DFT results

Ag2CuFe2O6 (space group C2); a learned potential, which relaxed it where DFT didn't; volume after relaxation with a machine-learning potential only 12.39 Å³/atom; formation energy ΔE$_{f}$ predicted by a machine-learned interatomic potential (MLIP) for its own relaxed structure -0.856 eV/atom; ML-predicted energy above hull at the ML-relaxed geometry 132 meV per atom